Compound, Space group, Theory, Calculated smallest valence-to-conduction band gap at the same k-point [eV]
orthorhombic O3 Sr1 Zr1, Pnma, evGW0@r2SCAN, 5.716